DFT results

We ran r2SCAN+U on MnSeO3 [Pnma] and found that its separation of the two highest valence bands in the VBM spin channel is 0.00 eV. We ran r2SCAN on Ta4W3Ir [Pmmm] and found that its electronic DOS at the Fermi energy is 0.50 per eV per atom. We ran r2SCAN+rVV10 on Y6Te2Se [C2/m] and found that its plasma energy ħω_p is 2.09 eV, its √⟨v_F²⟩ is 2.98 ×10⁵ m/s, its λ × ρ0 is 35.4 ×10⁻¹⁶ Ω m², its min. plasma freq. is 1.46 eV, its maximum Drude plasma frequency is 2.61 eV and its best-axis ρλ is 22.4 ×10⁻¹⁶ Ω m². We ran r2SCAN+rVV10 on C40H26K2O8 [C2/c] and found that its electron effective mass m* is 6.80 m_0.